Relaxed structures from a DFT study of interstitial H in amorphous Sn-Zn oxide (Sn:Zn = 1:1)

They can include metastable forms and reference structures, such as a clean host or a free molecule. Learned potentials proposed many of the starting structures, and made any amorphous part.

A periodic cell (HO93Sn31Zn31, charge +1), relaxed in HSE06:
156
Lattice="12.4516 0 0 0 12.4516 0 0 0 12.4516" pbc="T T T"
Sn 3.935 3.182 0
O 4.6 7.103 0.103
O 7.117 4.841 0.212
Zn 8.862 7.713 0.304
O 2.074 3.877 0.366
Zn 11.821 8.027 0.436
Zn 5.553 8.959 0.424
Zn 2.082 9.656 0.434
Sn 4.071 11.895 0.421
O 10.237 9.073 0.6
O 6.074 11.311 0.682
O 10.309 6.336 0.783
O 3.677 1.389 0.88
O 9.362 3.238 0.911
Sn 5.848 5.95 1.234
O 7.078 7.698 1.164
O 11.933 4.325 1.335
O 0.622 6.66 1.28
O 0.695 0.735 1.512
O 7.209 1.592 1.461
Sn 0.703 2.757 1.476
O 4.612 4.316 1.616
Sn 7.699 11.929 1.694
O 8.139 9.969 2.228
O 9.679 12.118 2.151
Zn 2.151 7.093 2.308
Sn 10.217 10.118 2.289
O 2.292 9.011 2.411
O 5.334 9.376 2.375
O 3.587 11.594 2.361
O 12.175 10.405 2.511
Zn 8.868 3.958 2.637
Sn 11.565 6.003 2.563
Zn 3.148 0.987 2.849
O 2.179 2.889 2.95
O 5.841 6.649 3.096
O 11.308 7.892 3.141
Sn 6.97 8.53 3.103
Zn 0.12 12.175 3.059
O 11.898 2.444 3.213
O 6.996 4.101 3.196
Zn 10.302 1.197 3.257
Sn 6.73 2.013 3.437
O 2.941 5.781 3.39
O 4.729 2.105 3.536
O 10.045 5.102 3.482
Sn 3.786 9.901 3.461
O 6.956 12.438 3.518
Sn 3.83 3.951 3.592
Zn 0.428 9.029 3.805
O 8.796 2.247 3.922
O 8.135 7.213 4.115
O 1.559 0.461 4.169
O 9.823 9.756 4.264
O 0.004 5.459 4.357
Zn 1.051 2.324 4.499
Zn 11.258 3.887 4.479
O 11.17 0.093 4.592
Sn 6.826 5.637 4.589
Zn 9.944 7.747 4.619
O 4.42 8.377 4.697
O 1.556 7.772 4.942
O 6.74 9.603 4.906
O 4.88 5.104 4.974
Sn 3.394 6.707 5.123
O 3.299 10.894 5.125
Zn 7.097 11.516 5.238
O 6.63 2.173 5.471
O 3.33 3.048 5.512
O 0.121 10.343 5.455
Sn 10.56 10.976 5.588
O 8.095 4.657 5.833
Sn 1.527 11.861 5.831
Zn 4.685 1.681 5.933
Sn 8.52 2.722 5.908
O 10.5 2.951 6.023
O 0.678 3.157 6.136
Sn 0.356 6.553 6.088
H 11.847 0.712 6.233
O 11.047 7.515 6.191
O 2.16 5.589 6.299
O 6.638 6.693 6.425
Sn 5.89 8.572 6.384
O 8.762 11.696 6.378
O 5.729 12.297 6.511
O 3.012 0.604 6.694
O 12.38 0.281 6.929
O 4.174 7.231 6.918
Sn 2.419 3.803 7.109
Sn 4.038 11.405 7.119
Zn 8.504 5.73 7.338
Zn 0.186 9.601 7.39
O 10.541 9.986 7.36
O 1.968 10.649 7.396
O 4.651 9.614 7.525
Sn 11.734 3.485 7.573
O 12.17 5.409 7.621
Zn 2.978 8.511 7.734
O 8.256 2.032 7.758
Zn 5.288 5.904 7.766
O 1.119 7.898 7.804
O 7.298 9.335 7.794
Zn 6.703 0.85 7.97
Zn 10.413 8.034 8.01
O 4.105 4.405 8.176
O 9.846 4.554 8.289
Sn 8.793 10.87 8.25
O 8.771 7.142 8.477
O 5.14 1.801 8.553
O 1.185 3.309 8.599
Zn 11.712 0.558 8.81
O 10.929 2.336 8.998
O 3.633 11.49 9.152
O 7.309 11.909 9.204
Sn 8.972 3.082 9.332
O 7.004 4.161 9.334
Zn 1.668 11.335 9.293
O 10.17 11.979 9.284
Zn 11.146 5.715 9.39
O 5.665 6.92 9.489
O 0.273 9.976 9.452
Sn 7.506 8.305 9.563
Sn 5.119 3.446 9.667
O 11.463 7.585 9.668
Zn 3.969 0.811 9.793
O 3.13 8.45 9.781
O 9.085 9.638 9.825
Sn 0.953 8.05 9.938
O 0.861 0.508 9.963
Zn 4.252 9.992 10.27
Zn 1.303 2.594 10.351
Zn 10.966 10.296 10.367
O 3.315 2.472 10.568
Zn 7.437 5.495 10.73
O 1.987 6.368 10.653
Sn 3.982 6.734 10.666
O 6.218 9.569 10.699
O 8.499 1.81 10.847
O 9.109 4.344 10.944
O 11.917 4.944 11.018
Zn 9.712 0.254 11.099
O 4.443 4.81 11.05
O 7.978 7.238 11.126
Sn 6.771 11.462 11.09
O 5.028 12.382 11.139
O 5.778 2.671 11.558
O 0.801 8.705 11.838
O 11.261 11.708 11.768
O 0.183 2.211 11.936
Sn 0.482 0.215 12.005
Zn 1.074 5.413 12.102
O 2.112 11.567 12.136
O 8.354 11.837 12.163
Sn 10.519 4.558 12.336
O 3.952 9.91 12.252
Sn 7.62 2.86 12.368

A periodic cell (HO93Sn31Zn31, charge -1), relaxed in r2SCAN:
156
Lattice="12.4516 0 0 0 12.4516 0 0 0 12.4516" pbc="T T T"
Sn 3.943 3.256 0.03
O 4.601 7.2 0.082
O 7.153 4.852 0.26
Zn 8.867 7.721 0.322
O 2.072 3.957 0.41
Zn 5.497 9.064 0.416
H 1.013 10.914 0.39
Sn 4.177 12.039 0.388
Zn 11.909 8.257 0.504
Zn 2.071 9.644 0.553
O 10.237 9.071 0.673
O 6.106 11.2 0.665
O 9.385 3.154 0.921
O 10.16 6.269 0.859
O 3.933 1.52 1.038
Sn 5.847 6.006 1.21
O 7.07 7.741 1.165
O 11.943 4.372 1.33
O 7.198 1.548 1.44
O 0.517 6.749 1.354
O 0.943 0.741 1.534
Sn 0.711 2.769 1.46
O 4.623 4.374 1.65
Sn 7.721 11.884 1.67
O 9.69 12.09 2.103
O 8.16 9.943 2.303
O 3.56 11.605 2.301
O 5.303 9.365 2.381
Sn 10.226 10.09 2.435
Zn 2.011 7.073 2.473
O 2.296 8.982 2.47
O 12.214 10.301 2.48
Zn 8.854 3.906 2.616
Sn 11.426 6.056 2.579
Zn 3.091 0.985 2.841
O 2.159 2.896 3
Zn 0.228 12.087 2.951
O 5.861 6.645 3.113
Sn 6.947 8.525 3.124
Zn 10.322 1.178 3.171
O 11.879 2.459 3.154
O 6.995 4.068 3.207
O 11.176 7.943 3.232
Sn 6.727 1.974 3.421
O 2.943 5.767 3.423
O 9.977 5.052 3.519
Sn 3.779 9.937 3.481
O 6.943 12.393 3.503
O 4.721 2.062 3.618
Sn 3.826 3.932 3.624
O 8.81 2.194 3.895
Zn 0.404 9.015 3.862
O 1.583 0.417 4.181
O 8.146 7.243 4.171
O 11.277 0.02 4.331
O 12.408 5.473 4.348
O 9.853 9.901 4.44
Zn 0.945 2.225 4.485
Zn 11.256 3.878 4.459
Sn 6.855 5.621 4.598
O 4.428 8.375 4.722
Zn 9.884 7.922 4.777
O 1.546 7.72 4.917
O 6.733 9.637 4.915
O 4.899 5.097 5.006
O 3.298 10.921 5.142
Sn 3.407 6.688 5.162
Zn 7.175 11.528 5.244
O 0.163 10.232 5.446
O 6.649 2.154 5.461
O 3.372 3.03 5.551
Sn 10.722 11.204 5.721
Zn 4.68 1.628 5.843
Sn 8.533 2.676 5.897
O 8.102 4.631 5.861
Sn 1.432 11.851 5.885
O 10.506 2.939 6
O 0.692 3.078 6.137
Sn 0.339 6.526 6.11
O 2.148 5.54 6.3
O 10.998 7.438 6.259
O 6.633 6.684 6.445
Sn 5.883 8.58 6.39
O 8.801 11.807 6.395
O 5.694 12.342 6.456
O 2.897 0.601 6.751
O 12.141 12.314 6.924
O 4.142 7.24 6.968
Sn 2.425 3.749 7.134
Sn 4.022 11.436 7.132
Zn 8.506 5.715 7.353
Zn 0.137 9.609 7.436
O 10.499 9.934 7.39
O 2.006 10.551 7.417
O 4.678 9.642 7.546
Sn 11.737 3.415 7.572
O 12.193 5.348 7.644
Zn 2.946 8.59 7.707
O 8.21 2.015 7.76
Zn 5.298 5.896 7.763
O 1.09 7.878 7.784
O 7.329 9.298 7.771
Zn 6.621 0.873 7.981
Zn 10.394 8.025 8.052
O 4.095 4.434 8.203
Sn 8.782 10.847 8.227
O 9.847 4.533 8.302
O 8.767 7.102 8.523
O 5.047 1.752 8.607
O 1.176 3.253 8.621
Zn 11.656 0.469 8.705
O 10.899 2.276 8.993
O 7.255 11.869 9.105
Zn 1.661 11.378 9.243
O 3.66 11.51 9.157
Sn 8.953 3.046 9.327
O 6.996 4.163 9.32
O 10.109 11.962 9.313
Zn 11.143 5.689 9.373
O 5.687 6.94 9.464
O 0.276 9.963 9.502
Sn 7.469 8.275 9.58
Sn 5.097 3.425 9.675
O 11.444 7.558 9.685
O 3.121 8.455 9.763
O 0.758 0.495 9.877
Sn 0.95 8.01 9.927
O 9.002 9.658 9.89
Zn 3.829 0.787 10.018
Zn 4.193 10.028 10.286
Zn 1.271 2.502 10.362
Zn 10.943 10.36 10.372
O 3.303 2.606 10.593
O 1.99 6.295 10.604
Sn 3.979 6.756 10.648
Zn 7.41 5.473 10.744
O 6.153 9.546 10.708
O 8.474 1.75 10.836
O 9.065 4.285 10.975
O 11.896 4.962 11.03
Sn 6.86 11.421 11.021
O 5.247 0.059 11.144
O 4.544 4.878 11.09
Zn 9.784 0.31 11.153
O 7.967 7.21 11.158
O 5.787 2.717 11.563
O 2.625 12.436 11.582
O 11.295 11.759 11.754
O 0.945 8.547 11.858
Sn 0.657 0.097 12.011
O 0.198 2.14 11.965
Zn 1.037 5.477 12.135
O 3.83 10.047 12.248
O 8.411 11.787 12.15
Sn 7.624 2.848 12.361
Sn 10.5 4.541 12.355

A periodic cell (HO93Sn31Zn31, charge -1), relaxed in HSE06:
156
Lattice="12.4516 0 0 0 12.4516 0 0 0 12.4516" pbc="T T T"
Sn 3.947 3.25 0.033
O 4.619 7.187 0.079
O 7.142 4.853 0.265
Zn 8.866 7.714 0.327
O 2.081 3.939 0.42
Zn 5.49 9.066 0.432
H 0.996 10.933 0.401
Sn 4.172 12.034 0.386
Zn 2.066 9.649 0.54
Zn 11.903 8.254 0.553
O 10.222 9.068 0.721
O 6.1 11.211 0.673
O 9.369 3.182 0.911
O 10.182 6.266 0.859
O 3.938 1.512 1.025
Sn 5.848 6.006 1.215
O 7.071 7.738 1.179
O 11.94 4.348 1.33
O 0.528 6.725 1.36
O 0.939 0.744 1.531
O 7.206 1.569 1.451
Sn 0.718 2.76 1.458
O 4.619 4.382 1.645
Sn 7.7 11.899 1.673
O 9.663 12.103 2.097
O 8.142 9.968 2.326
O 3.572 11.598 2.296
O 5.303 9.361 2.396
Sn 10.206 10.13 2.436
Zn 2.013 7.074 2.485
O 2.3 8.982 2.47
O 12.188 10.298 2.479
Zn 8.842 3.922 2.616
Sn 11.448 6.032 2.579
Zn 3.099 0.981 2.833
Zn 0.226 12.081 2.948
O 2.171 2.89 2.994
O 5.865 6.644 3.106
Sn 6.948 8.527 3.124
Zn 10.308 1.18 3.194
O 11.891 2.447 3.154
O 6.992 4.076 3.225
O 11.21 7.901 3.234
Sn 6.732 1.988 3.429
O 2.942 5.759 3.433
O 9.992 5.05 3.504
Sn 3.773 9.928 3.477
O 6.949 12.416 3.504
O 4.732 2.085 3.612
Sn 3.826 3.934 3.62
O 8.805 2.212 3.91
Zn 0.376 9.008 3.869
O 1.574 0.4 4.186
O 8.13 7.245 4.171
O 11.25 12.438 4.321
Zn 11.254 3.866 4.45
O 12.41 5.458 4.353
O 9.88 9.882 4.428
Zn 0.961 2.219 4.479
Sn 6.838 5.633 4.601
O 4.413 8.366 4.716
Zn 9.899 7.898 4.752
O 1.543 7.701 4.92
O 6.721 9.627 4.915
O 4.891 5.101 4.989
O 3.297 10.912 5.129
Sn 3.4 6.685 5.161
Zn 7.163 11.526 5.244
O 0.167 10.232 5.445
O 6.656 2.152 5.46
O 3.373 3.04 5.555
Sn 10.726 11.183 5.723
Zn 4.683 1.637 5.847
Sn 8.522 2.707 5.9
O 8.079 4.646 5.861
Sn 1.431 11.841 5.882
O 10.489 2.962 6.004
O 0.691 3.068 6.135
Sn 0.339 6.515 6.101
O 2.146 5.54 6.302
O 11.015 7.435 6.255
O 6.608 6.694 6.432
Sn 5.873 8.578 6.382
O 8.807 11.769 6.396
O 5.686 12.343 6.468
O 2.897 0.582 6.733
O 12.143 12.305 6.906
O 4.132 7.239 6.956
Sn 2.42 3.757 7.126
Sn 4.017 11.43 7.117
Zn 8.508 5.71 7.364
Zn 0.152 9.594 7.43
O 10.505 9.931 7.39
O 2.008 10.557 7.406
O 4.666 9.641 7.513
Sn 11.74 3.411 7.554
O 12.188 5.333 7.624
Zn 2.946 8.58 7.719
O 8.209 2.048 7.758
Zn 5.273 5.907 7.774
O 1.096 7.869 7.801
O 7.303 9.306 7.78
Zn 6.632 0.874 7.992
Zn 10.395 8.016 8.052
O 4.095 4.414 8.197
Sn 8.785 10.837 8.227
O 9.845 4.541 8.311
O 8.746 7.123 8.506
O 5.068 1.761 8.632
O 1.181 3.257 8.604
Zn 11.655 0.473 8.69
O 10.895 2.284 8.961
O 3.669 11.507 9.139
O 7.282 11.874 9.12
Zn 1.671 11.382 9.235
Sn 8.956 3.064 9.328
O 6.992 4.161 9.342
O 10.111 11.958 9.302
Zn 11.18 5.669 9.38
O 5.668 6.949 9.472
O 0.292 9.956 9.495
Sn 7.469 8.286 9.574
Sn 5.096 3.433 9.683
O 11.465 7.541 9.671
O 3.124 8.451 9.778
O 0.759 0.491 9.872
Sn 0.951 8.017 9.938
O 9.004 9.655 9.873
Zn 3.854 0.782 10.014
Zn 1.29 2.484 10.343
Zn 4.197 10.029 10.285
Zn 10.971 10.384 10.351
O 3.317 2.599 10.604
O 1.997 6.323 10.631
Sn 3.982 6.758 10.659
O 6.163 9.559 10.702
O 8.487 1.786 10.841
Zn 7.428 5.479 10.755
O 9.085 4.303 10.97
O 11.901 4.944 11.046
Sn 6.856 11.418 11.02
Zn 9.771 0.305 11.143
O 4.52 4.875 11.08
O 5.247 0.042 11.153
O 7.958 7.229 11.151
O 5.788 2.733 11.574
O 2.623 12.42 11.583
O 11.306 11.779 11.738
O 0.907 8.567 11.859
Sn 0.662 0.105 12.009
O 0.227 2.133 11.967
Zn 1.046 5.46 12.139
O 8.383 11.814 12.151
O 3.834 10.049 12.25
Sn 7.62 2.854 12.363
Sn 10.501 4.548 12.36

A periodic cell (HO93Sn31Zn31, charge -1), relaxed in r2SCAN:
156
Lattice="12.4516 0 0 0 12.4516 0 0 0 12.4516" pbc="T T T"
O 4.661 7.135 0.062
O 7.121 4.817 0.194
Zn 8.916 7.738 0.273
O 2.049 3.927 0.356
Zn 11.913 8.324 0.386
Zn 5.616 8.969 0.404
O 10.253 9.189 0.393
Sn 4.115 11.927 0.419
Zn 2.193 9.66 0.536
O 10.116 6.221 0.718
O 6.112 11.294 0.656
O 3.66 1.421 0.88
O 9.398 3.12 0.876
Sn 5.867 5.957 1.215
O 0.435 6.792 1.164
O 7.123 7.703 1.159
O 11.94 4.419 1.301
O 7.187 1.565 1.409
O 0.722 0.765 1.514
Sn 0.676 2.814 1.476
O 4.594 4.339 1.611
Sn 7.748 11.902 1.673
O 9.718 12.078 2.088
O 8.169 9.945 2.243
Sn 10.229 10 2.334
O 5.392 9.384 2.36
O 12.231 10.286 2.368
O 3.667 11.628 2.375
Sn 11.32 6.2 2.48
O 2.389 9.058 2.472
Zn 8.86 3.907 2.556
Zn 1.765 7.136 2.573
Zn 3.116 0.995 2.861
O 10.402 7.954 2.85
O 2.12 2.892 2.992
Zn 0.171 12.062 2.964
Zn 10.317 1.189 3.129
O 11.832 2.53 3.146
O 5.88 6.631 3.088
Sn 7.004 8.513 3.121
O 7.001 4.089 3.167
H 0.271 7.694 3.327
Sn 6.713 2.001 3.388
O 9.945 5.1 3.437
O 2.898 5.832 3.397
O 4.711 2.114 3.485
Sn 3.895 9.933 3.505
O 6.96 12.42 3.496
Sn 3.777 3.962 3.585
Zn 0.647 9.175 3.848
O 8.801 2.206 3.857
O 1.591 0.407 4.145
O 12.336 5.604 4.308
O 8.074 7.275 4.312
O 11.31 0.132 4.368
Zn 11.232 3.992 4.413
O 9.905 9.985 4.396
Zn 0.836 2.178 4.46
Sn 6.847 5.617 4.598
O 4.544 8.354 4.716
Zn 9.884 8.005 4.755
O 6.764 9.675 4.913
O 4.886 5.093 4.965
O 3.346 10.923 5.15
Sn 3.45 6.691 5.161
O 1.764 7.868 5.229
Zn 7.205 11.548 5.234
O 6.639 2.168 5.429
O 0.208 10.305 5.381
O 3.405 2.999 5.518
Sn 10.737 11.253 5.697
O 8.102 4.626 5.842
Zn 4.724 1.654 5.924
Sn 8.545 2.681 5.851
O 10.512 2.996 5.945
Sn 1.466 11.89 5.889
O 0.703 3.024 6.127
Sn 0.386 6.591 6.088
O 2.147 5.495 6.241
O 11.07 7.569 6.204
Sn 5.936 8.575 6.384
O 8.813 11.851 6.411
O 6.631 6.651 6.492
O 5.711 12.335 6.472
O 2.934 0.599 6.786
O 12.186 12.326 6.944
O 4.162 7.223 6.975
Sn 2.43 3.727 7.086
Sn 4.037 11.395 7.118
Zn 8.497 5.717 7.336
O 10.52 9.975 7.348
Zn 0.138 9.619 7.398
O 2.011 10.545 7.398
Sn 11.734 3.445 7.529
O 12.153 5.39 7.57
Zn 2.918 8.561 7.623
O 4.703 9.617 7.553
O 8.239 2.021 7.717
Zn 5.293 5.894 7.794
O 1.067 7.888 7.846
O 7.364 9.319 7.763
Zn 6.696 0.844 7.946
Zn 10.435 8.055 8.038
O 4.095 4.401 8.172
Sn 8.831 10.874 8.239
O 9.853 4.531 8.284
O 5.118 1.773 8.537
O 8.813 7.112 8.488
O 1.171 3.316 8.596
Zn 11.728 0.467 8.734
O 10.933 2.268 8.95
O 7.282 11.885 9.145
O 3.617 11.484 9.171
Sn 8.979 3.032 9.295
O 6.996 4.159 9.299
Zn 11.168 5.719 9.338
Zn 1.64 11.316 9.268
O 10.166 11.969 9.331
O 5.697 6.904 9.499
O 0.218 9.994 9.464
Sn 7.515 8.288 9.556
Sn 5.111 3.432 9.65
O 11.455 7.579 9.73
O 3.142 8.446 9.732
Zn 3.91 0.809 9.798
O 9.077 9.629 9.839
O 0.883 0.523 9.946
Sn 0.966 8.077 9.941
Zn 4.247 9.977 10.257
Zn 1.248 2.644 10.356
Zn 10.911 10.255 10.488
O 3.278 2.479 10.555
Zn 7.425 5.485 10.708
O 1.965 6.375 10.681
Sn 3.973 6.749 10.654
O 6.219 9.565 10.678
O 8.458 1.73 10.789
O 9.051 4.251 10.945
O 11.916 4.878 10.942
O 4.437 4.817 11.04
Zn 9.757 0.267 11.12
O 7.978 7.216 11.127
Sn 6.79 11.472 11.053
O 5.056 12.435 11.126
O 5.763 2.667 11.532
O 0.952 8.826 11.815
O 11.292 11.733 11.794
O 0.142 2.235 11.931
Sn 0.525 0.232 11.995
Zn 0.992 5.477 12.133
O 8.392 11.8 12.128
O 4.006 9.923 12.245
O 2.161 11.583 12.159
Sn 7.629 2.837 12.315
Sn 10.526 4.491 12.29
Sn 3.913 3.214 12.441

A periodic cell (HO93Sn31Zn31, charge -1), relaxed in HSE06:
156
Lattice="12.4516 0 0 0 12.4516 0 0 0 12.4516" pbc="T T T"
O 4.666 7.123 0.055
O 7.108 4.812 0.2
Zn 8.907 7.737 0.277
O 2.058 3.917 0.366
Zn 11.914 8.349 0.42
Zn 5.6 8.963 0.417
O 10.236 9.181 0.449
Sn 4.122 11.928 0.421
Zn 2.196 9.671 0.52
O 10.104 6.213 0.734
O 6.115 11.3 0.664
O 3.681 1.418 0.868
O 9.379 3.14 0.861
Sn 5.861 5.956 1.213
O 0.412 6.782 1.187
O 7.11 7.7 1.166
O 11.932 4.397 1.293
O 7.197 1.577 1.421
O 0.704 0.769 1.504
Sn 0.68 2.807 1.468
O 4.587 4.35 1.599
Sn 7.741 11.903 1.684
O 9.698 12.065 2.106
O 8.154 9.948 2.273
O 5.385 9.376 2.373
Sn 10.21 9.993 2.361
O 12.202 10.295 2.374
O 3.68 11.622 2.369
Sn 11.308 6.193 2.48
O 2.387 9.063 2.47
Zn 8.842 3.908 2.555
Zn 1.754 7.134 2.591
Zn 3.136 0.994 2.861
O 10.425 7.946 2.875
O 2.13 2.89 2.98
Zn 0.156 12.073 2.965
O 11.844 2.518 3.141
O 5.88 6.622 3.077
Sn 6.992 8.506 3.121
Zn 10.3 1.183 3.155
O 6.995 4.087 3.188
Sn 6.709 2.005 3.397
O 9.952 5.085 3.424
O 2.894 5.821 3.406
H 0.273 7.687 3.355
O 4.718 2.142 3.465
Sn 3.885 9.924 3.5
O 6.963 12.433 3.498
Sn 3.778 3.964 3.577
Zn 0.629 9.189 3.833
O 8.789 2.213 3.874
O 1.59 0.393 4.149
O 12.322 5.616 4.304
O 8.058 7.268 4.299
O 11.294 0.119 4.38
Zn 0.858 2.174 4.448
Zn 11.24 3.982 4.396
O 9.915 9.977 4.413
Sn 6.829 5.623 4.596
O 4.531 8.346 4.709
Zn 9.881 7.994 4.764
O 4.876 5.098 4.947
O 6.754 9.659 4.916
O 3.352 10.918 5.136
Sn 3.443 6.687 5.159
O 1.763 7.852 5.243
Zn 7.195 11.539 5.236
O 6.641 2.162 5.433
O 0.214 10.31 5.381
O 3.409 3.003 5.528
Sn 10.745 11.242 5.707
O 8.073 4.637 5.843
Sn 8.531 2.708 5.852
O 10.492 3.021 5.945
Sn 1.47 11.882 5.884
Zn 4.737 1.681 6.001
O 0.693 3.036 6.11
Sn 0.383 6.586 6.078
O 2.141 5.496 6.238
O 11.079 7.562 6.215
Sn 5.925 8.568 6.375
O 8.819 11.824 6.419
O 6.612 6.659 6.476
O 5.715 12.326 6.497
O 2.939 0.578 6.776
O 12.199 12.317 6.936
O 4.158 7.217 6.96
Sn 2.419 3.738 7.072
Sn 4.038 11.385 7.098
Zn 8.496 5.716 7.342
Zn 0.159 9.604 7.386
O 10.532 9.979 7.356
O 2.022 10.548 7.382
Sn 11.731 3.447 7.506
O 4.694 9.609 7.524
O 12.157 5.378 7.555
Zn 2.92 8.546 7.628
O 8.243 2.05 7.714
Zn 5.276 5.902 7.802
O 7.342 9.325 7.773
O 1.075 7.88 7.862
Zn 6.722 0.837 7.963
Zn 10.436 8.052 8.05
O 4.09 4.385 8.166
Sn 8.83 10.864 8.235
O 9.853 4.542 8.286
O 5.141 1.791 8.529
O 8.792 7.132 8.473
O 1.172 3.305 8.569
Zn 11.724 0.481 8.717
O 10.928 2.283 8.919
O 3.638 11.482 9.15
Zn 1.657 11.327 9.241
O 7.31 11.886 9.17
Sn 8.981 3.054 9.294
O 6.988 4.161 9.311
Zn 11.207 5.704 9.343
O 10.165 11.969 9.316
O 5.675 6.907 9.506
O 0.25 9.987 9.455
Sn 7.519 8.298 9.551
Sn 5.108 3.44 9.651
O 11.478 7.568 9.72
O 3.145 8.438 9.746
Zn 3.961 0.802 9.786
O 9.088 9.626 9.821
O 0.881 0.51 9.94
Sn 0.973 8.077 9.946
Zn 4.257 9.973 10.249
Zn 1.281 2.605 10.322
Zn 10.947 10.298 10.419
O 3.303 2.47 10.553
Zn 7.433 5.489 10.72
O 1.969 6.39 10.7
Sn 3.97 6.744 10.659
O 6.232 9.573 10.671
O 8.471 1.766 10.788
O 9.063 4.271 10.937
O 4.418 4.811 11.031
O 11.906 4.879 10.966
Zn 9.744 0.265 11.109
O 7.968 7.232 11.118
Sn 6.793 11.461 11.064
O 5.068 12.416 11.133
O 5.763 2.68 11.532
O 0.943 8.819 11.818
O 11.304 11.746 11.767
O 0.189 2.223 11.92
Sn 0.531 0.233 11.991
Zn 0.988 5.468 12.144
O 8.373 11.831 12.136
O 4.012 9.937 12.24
O 2.166 11.6 12.173
Sn 7.62 2.836 12.317
Sn 10.513 4.503 12.298
Sn 3.914 3.211 12.439

A periodic cell (HO93Sn31Zn31, charge -1), relaxed in r2SCAN:
156
Lattice="12.4516 0 0 0 12.4516 0 0 0 12.4516" pbc="T T T"
O 4.607 7.171 0.058
O 7.163 4.836 0.225
Zn 8.884 7.808 0.27
Sn 4.127 11.917 0.336
O 2.033 4.017 0.405
Zn 5.585 9.017 0.431
Zn 11.945 8.347 0.499
Zn 2.223 9.618 0.487
O 10.271 9.173 0.558
O 6.143 11.231 0.608
O 3.63 1.431 0.757
O 10.098 6.317 0.832
O 9.341 3.198 0.887
O 7.071 7.719 1.138
Sn 5.829 5.974 1.16
O 11.896 4.455 1.366
O 0.422 6.845 1.411
O 7.175 1.508 1.5
Sn 0.655 2.865 1.488
O 0.84 0.768 1.571
O 4.624 4.319 1.605
Sn 7.78 11.839 1.624
O 9.735 12.038 2.124
O 3.536 11.632 2.215
O 2.481 8.954 2.318
O 8.21 9.887 2.296
O 5.396 9.452 2.376
Zn 2.84 0.975 2.531
Zn 1.983 7.121 2.476
Sn 10.287 10.005 2.456
O 12.295 10.286 2.497
Zn 8.802 3.859 2.628
Sn 11.283 6.179 2.59
O 2.145 2.882 2.94
O 5.864 6.573 3.063
Sn 6.945 8.448 3.104
Zn 0.296 12.069 3.065
Zn 10.347 1.153 3.164
O 11.859 2.503 3.157
O 10.809 8.052 3.161
O 6.95 3.966 3.307
O 2.933 5.768 3.381
Sn 6.741 1.867 3.538
O 4.718 2.027 3.48
O 9.908 5.046 3.497
Sn 3.869 10.053 3.493
O 7.082 12.272 3.512
Sn 3.82 3.932 3.591
O 8.83 2.167 3.878
Zn 0.826 9.3 3.939
O 8.127 7.178 4.183
O 1.707 0.474 4.309
O 12.291 5.612 4.337
H 5.6 11.818 4.306
O 11.354 0.079 4.369
Zn 11.248 3.951 4.441
Zn 0.878 2.193 4.505
O 9.731 10.101 4.504
Sn 6.819 5.596 4.622
O 4.505 8.38 4.647
O 2.341 10.365 4.677
O 4.732 11.637 4.727
Zn 7.976 11.095 4.838
O 1.525 7.691 4.864
Zn 9.803 8.01 4.86
O 6.865 9.532 4.891
O 4.85 5.101 5.008
Zn 3.82 1.105 5.066
Sn 3.395 6.739 5.114
O 3.283 2.979 5.432
O 6.771 1.811 5.587
O 12.427 10.184 5.574
Sn 10.785 11.321 5.827
Sn 8.57 2.644 5.9
O 7.996 4.569 5.918
O 10.526 2.946 5.966
Sn 1.492 11.658 5.975
O 0.661 3.214 6.056
Sn 0.311 6.584 6.131
O 2.147 5.583 6.259
O 10.931 7.456 6.299
O 6.57 6.718 6.436
Sn 5.826 8.643 6.352
O 8.87 11.924 6.43
O 3.039 0.334 6.68
O 4.073 7.357 6.941
Sn 2.443 3.788 7.047
O 12.212 12.414 6.965
O 4.51 9.835 7.232
Sn 4.702 11.795 7.338
Zn 8.443 5.705 7.369
O 10.403 9.964 7.447
Sn 11.745 3.45 7.538
Zn 12.45 9.58 7.54
Zn 2.859 8.766 7.606
O 1.802 10.464 7.555
Zn 6.636 1.041 7.722
O 12.235 5.371 7.672
Zn 5.205 5.988 7.723
O 8.287 2.068 7.8
O 1.022 7.866 7.794
O 7.22 9.413 7.778
Zn 10.344 8.031 8.104
O 4.083 4.472 8.163
O 9.87 4.563 8.228
Sn 8.77 10.947 8.277
O 1.213 3.193 8.527
O 8.682 7.142 8.493
O 5.156 1.85 8.67
Zn 11.732 0.517 8.76
O 10.961 2.335 9.023
O 7.295 12.05 9.129
O 3.621 11.565 9.188
Sn 8.997 3.123 9.344
Zn 1.64 11.333 9.303
O 7.04 4.232 9.357
Zn 11.16 5.67 9.401
O 5.625 6.994 9.436
O 10.166 12.013 9.363
Sn 7.414 8.332 9.539
O 0.162 9.979 9.598
Sn 5.136 3.536 9.664
O 11.409 7.547 9.731
O 3.084 8.489 9.702
Zn 3.918 0.887 9.868
Sn 0.921 8.051 9.932
O 8.955 9.714 9.905
O 0.865 0.541 9.98
Zn 4.191 10.023 10.216
Zn 1.235 2.638 10.343
Zn 10.859 10.339 10.485
O 3.244 2.567 10.566
Sn 3.947 6.809 10.626
O 6.151 9.629 10.595
O 1.961 6.364 10.654
O 9.221 4.491 10.849
Zn 7.52 5.533 10.75
O 8.514 1.885 10.891
Sn 6.82 11.49 10.995
O 5.12 0.055 11.139
Zn 9.775 0.375 11.136
O 4.46 4.891 11.054
O 11.952 4.955 11.058
O 7.901 7.309 11.15
O 5.733 2.725 11.577
O 11.27 11.788 11.849
O 0.971 8.663 11.862
Sn 0.538 0.233 12.025
O 0.17 2.238 11.985
O 2.147 11.549 12.082
O 8.401 11.869 12.103
Zn 1.009 5.565 12.188
O 4.011 9.931 12.18
Sn 7.542 2.812 12.435
Sn 3.873 3.268 12.428
Sn 10.495 4.59 12.358
